First-principles data

Calculations on the (010) facet of Y2Co5B4 (Fmmm, no. 69) with DFT-r2SCAN yield a r²SCAN ΔE_ads(O) of -2.90 eV.